compound  symmetry  method  result
Y₂Cu₃AuGe₄  P4̄m2  r2SCAN  Y 4d PDOS at EF (states/eV/Y atom) 0.54; Cu 3d PDOS at EF (states/eV/Cu atom) 0.14; Au 5d PDOS at EF (states/eV/Au atom) 0.14; Ge 4s PDOS at EF (states/eV/Ge atom) 0.042; Ge 4p PDOS at EF (states/eV/Ge atom) 0.39
Sc₃Sb  Pmmn  r2SCAN  Sc 3d PDOS at EF (states/eV/Sc atom) 0.68; Sb 5s PDOS at EF (states/eV/Sb atom) 0.009; Sb 5p PDOS at EF (states/eV/Sb atom) 0.088
SnSb2Te3  P-3m1  r2SCAN+rVV10  Sn 5s PDOS at EF (states/eV/Sn atom) 0.37; Sn 5p PDOS at EF (states/eV/Sn atom) 0.11; Sb 5s PDOS at EF (states/eV/Sb atom) 0.097; Sb 5p PDOS at EF (states/eV/Sb atom) 0.24; Te 5s PDOS at EF (states/eV/Te atom) 0.012; Te 5p PDOS at EF (states/eV/Te atom) 0.57
Zr6NbAu  I4/mmm  r2SCAN  Zr 4d PDOS at EF (states/eV/Zr atom) 0.92; Nb 4d PDOS at EF (states/eV/Nb atom) 1.62; Au 5d PDOS at EF (states/eV/Au atom) 0.14
UCr₆P₄  P6̄m2  r2SCAN  U 6d PDOS at EF (states/eV/U atom) 0.25; U 5f PDOS at EF (states/eV/U atom) 1.25; Cr 3d PDOS at EF (states/eV/Cr atom) 0.40; P 3p PDOS at EF (states/eV/P atom) 0.073
LaYAsTe  R3m  r2SCAN+rVV10  Te 5p PDOS at EF (states/eV/Te atom) 0.079
Y₂MgAu₄Si₃  P4̄m2  r2SCAN  Y 4d PDOS at EF (states/eV/Y atom) 0.57; Au 5d PDOS at EF (states/eV/Au atom) 0.075; Si 3p PDOS at EF (states/eV/Si atom) 0.27
AgCu₂Br₆  C2/c  r2SCAN+U+rVV10  Ag 4d PDOS at EF (states/eV/Ag atom) 0.22; Cu 3d PDOS at EF (states/eV/Cu atom) 0.79; Br 4p PDOS at EF (states/eV/Br atom) 0.47
NbV₃W  C2/m  r2SCAN  Nb 4d PDOS at EF (states/eV/Nb atom) 0.84; V 3d PDOS at EF (states/eV/V atom) 1.25; W 5d PDOS at EF (states/eV/W atom) 0.60
Ca₈Mg₂Pd  C2/m  r2SCAN  Ca 3d PDOS at EF (states/eV/Ca atom) 0.87; Pd 4d PDOS at EF (states/eV/Pd atom) 0.075
Eu₃Al₂As₄  C2/c  r2SCAN+rVV10  Eu 5d PDOS at EF (states/eV/Eu atom) 0.038; Eu 4f PDOS at EF (states/eV/Eu atom) 0.083; Al 3p PDOS at EF (states/eV/Al atom) 0.007; As 4s PDOS at EF (states/eV/As atom) 0.001; As 4p PDOS at EF (states/eV/As atom) 0.010
Ag₇Ga  Fm3̄m  r2SCAN  Ag 4d PDOS at EF (states/eV/Ag atom) 0.039; Ga 4s PDOS at EF (states/eV/Ga atom) 0.085; Ga 4p PDOS at EF (states/eV/Ga atom) 0.48
Sc₆RhGa₅  Cmmm  r2SCAN  Sc 3d PDOS at EF (states/eV/Sc atom) 0.47; Rh 4d PDOS at EF (states/eV/Rh atom) 0.55; Ga 4s PDOS at EF (states/eV/Ga atom) 0.039; Ga 4p PDOS at EF (states/eV/Ga atom) 0.17
Mg₅Ag₄Al  P4/mmm  r2SCAN  Ag 4d PDOS at EF (states/eV/Ag atom) 0.029; Al 3p PDOS at EF (states/eV/Al atom) 0.51
Hf₂TiNiIr₂Al₃  Amm2  r2SCAN  Hf 5d PDOS at EF (states/eV/Hf atom) 0.23; Ti 3d PDOS at EF (states/eV/Ti atom) 0.30; Ni 3d PDOS at EF (states/eV/Ni atom) 0.19; Ir 5d PDOS at EF (states/eV/Ir atom) 0.12; Al 3p PDOS at EF (states/eV/Al atom) 0.15
CoAsTe  P2₁/c  r2SCAN  Co 3d PDOS at EF (states/eV/Co atom) 0.20; As 4s PDOS at EF (states/eV/As atom) 0.019; As 4p PDOS at EF (states/eV/As atom) 0.057; Te 5s PDOS at EF (states/eV/Te atom) 0.014; Te 5p PDOS at EF (states/eV/Te atom) 0.066